Calculated properties

HISS predicts that ordered AlP₀.₆₂₅As₀.₃₇₅ [Amm2] (Amm2 order with 54% unlike pairs) (remark: doubtful: it includes the strain energy of another functional's geometry) has an energy difference ΔE with respect to the Amm2 arrangement having 38% dissimilar-atom pairs of 0.338 meV/atom.